We ran DFT (r2SCAN) on RuAsP (space group Pmn21, #31) and found that its maximum phonon frequency is 466 cm⁻¹, its highest long-wavelength LO phonon frequency ω_LO is 466 cm⁻¹, its phonon band centre is 258 cm⁻¹, its first-moment Debye temperature is 495 K, its maximum phonon gap is 0 cm⁻¹ and its vibrational energy at 0 K is 47.9 meV/atom.
We ran r²SCAN and r²SCAN+rVV10 on olivine-type Ca2SiSe4 and found that its highest LO frequency of the IR-active modes is 462 cm⁻¹.
When clinopyroxene CaFeGe2O6 is calculated with hybrid DFT (HSE06), the high-frequency dielectric constant ε_∞ is 3.37, the index of refraction (n) is 1.84, the linear birefringence is 0.047, the below-bandgap Fresnel reflectance is 0.087 and the electronic part of the polarisability (α_el) is 12.8 Å³ per formula unit.
We ran r²SCAN+U on AgNi2CoF8 (space group Cmmm) and found that its vibrational free energy F_vib at T = 50 K is 47 meV/atom, its vibrational free energy F_vib at T = 100 K is 45 meV/atom, its vibrational free energy F_vib at T = 200 K is 33 meV/atom, its vibrational free energy F_vib at T = 298 K is 12 meV/atom, its vibrational free energy F_vib at T = 600 K is -94 meV/atom and its vibrational free energy F_vib at T = 1000 K is -292 meV/atom.
We ran r²SCAN+SOC on hole carriers in GeTe2 (germanium ditelluride) (space group I-42d, #122) (remark: The undoped crystal's own electrons and holes change the coefficient by 10 μV/K or more up to 10¹⁹ per cm³ at 600 K and up to 10²⁰ at 900 K, and the second set's often at heavier doping and lower temperature too. Those values, of which some even have their sign reversed, hang on the gap, and on giving electrons and holes the same relaxation time. r2SCAN usually makes a gap too narrow. HSE06 gives these bands a gap of 0.61 eV) and found that its thermopower at 900 K for a doping level of 1e+18 cm⁻³ is -23 μV/K, its thermopower at 900 K for a doping level of 1e+19 cm⁻³ is 69 μV/K, its thermopower at 900 K for a doping level of 1e+20 cm⁻³ is 225 μV/K and its thermopower at 900 K for a doping level of 1e+21 cm⁻³ is 115 μV/K.
We ran r²SCAN+SOC on mobile electrons in HoBi2O4Br (space group P4/mmm, #123) and found that its thermopower at room temperature for a doping level of 1e+18 cm⁻³ is -340 μV/K, its thermopower at room temperature for a doping level of 1e+19 cm⁻³ is -158 μV/K and its thermopower at room temperature for a doping level of 1e+20 cm⁻³ is -45 μV/K.
We ran DFT (r2SCAN) on ZnAl10O16 (space group R3m, #160) (calculated at 300 K) and found that its median mean free path of heat carriers is 110 nm, its median speed of heat-carrying phonons is 5.1 km/s and its median lifetime of heat-carrying phonons is 21 ps.
When BeZnGe2As4 (space group I-42m, #121) is calculated with HSE06+SOC, the undoped Seebeck coefficient α at room temperature (scattering rate ∝ DOS) is -347 μV/K, the undoped Seebeck coefficient α at 600 K (scattering rate ∝ DOS) is -306 μV/K and the undoped Seebeck coefficient α at 900 K (scattering rate ∝ DOS) is -243 μV/K.
We ran DFT (r2SCAN) on Cu2InAlSeS3 (space group P1, #1) and found that its centre wavenumber of the strongest Raman band is 286 cm⁻¹, its area % of the strongest Raman peak is 27, its Raman scattering efficiency S of the strongest mode is 3600 ×10⁻⁹ per cm per sr, its Raman scattering efficiency dS/dΩ summed over all modes is 13000 ×10⁻⁹ per cm per sr and its average high-frequency dielectric constant ε_∞ is 7.28.
When mobile electrons in YBiSe3 (space group P21/m, #11) is calculated with HSE06+SOC, the thermopower at 600 K for a doping level of 1e+18 cm⁻³ is -520 μV/K, the thermopower at 600 K for a doping level of 1e+19 cm⁻³ is -325 μV/K, the thermopower at 600 K for a doping level of 1e+20 cm⁻³ is -152 μV/K and the thermopower at 600 K for a doping level of 1e+21 cm⁻³ is -37 μV/K.
When mobile electrons in Bi3ScO6 (space group R-3, #148) is calculated with r²SCAN+SOC, the thermopower at room temperature for a doping level of 1e+18 cm⁻³ is -594 μV/K, the thermopower at room temperature for a doping level of 1e+19 cm⁻³ is -396 μV/K, the thermopower at room temperature for a doping level of 1e+20 cm⁻³ is -205 μV/K and the thermopower at room temperature for a doping level of 1e+21 cm⁻³ is -67 μV/K.
We ran r²SCAN+SOC on Zn2GeSiAs4 (space group I-42m, #121) (remark: The undoped crystal's own electrons and holes change the coefficient by 10 μV/K or more up to 10¹⁹ per cm³ at 300 K, up to 10²⁰ at 600 K and up to 10²⁰ at 900 K, and the second set's often at heavier doping and lower temperature too. Those values, of which some even have their sign reversed, hang on the overlap, and on giving electrons and holes the same relaxation time. r2SCAN can close a real gap. HSE06 gives these bands a gap of 0.35 eV) and found that its thermopower S (undoped, a direction, 300 K) is -47 μV/K, its thermopower S (undoped, a direction, 600 K) is -44 μV/K, its thermopower S (undoped, a direction, 900 K) is -41 μV/K, its undoped thermopower at room temperature with ∇T along c is -40 μV/K, its undoped thermopower at 600 K with ∇T along c is -20 μV/K and its undoped thermopower at 900 K with ∇T along c is -2 μV/K.
When Mn3SiO4F2 (space group Pnma, #62) is calculated with r²SCAN+U, the distance to the convex hull is 0.0 meV/atom and the D_calc is 4.05 g cm⁻³.
When Zn3MnS4 (space group P3m1) (at 600 K) is calculated with DFT (r2SCAN), the lattice thermal conductivity is 8.5 W m⁻¹ K⁻¹, the k_L (no isotope scattering) is 8.6 W m⁻¹ K⁻¹, the phonon thermal conductivity for a grain size of 100 nm is 4.5 W m⁻¹ K⁻¹, the thermal diffusivity α (lattice only) is 4.2 mm²/s, the C_V per unit volume is 2.01 MJ/(m³ K) and the anharmonic phonon linewidth as a percentage of phonon frequency (weighted by heat capacity) is 4.0.
We ran r²SCAN+rVV10 on B1 caesium chloride and found that its one-dimensional r.m.s. amplitude of vibration of cesium atoms at 0 K is 0.053 angstrom and its one-dimensional r.m.s. amplitude of vibration of chlorine atoms at 0 K is 0.072 angstrom.
When CrSbSe3 (chromium antimony triselenide) (space group P21/m, #11) (calculated at 600 K) is calculated with r²SCAN+rVV10, the wavenumber below which vibrational modes carry 50% of the heat current is 34 cm⁻¹ and the wavenumber below which vibrational modes carry 90% of the heat current is 92 cm⁻¹.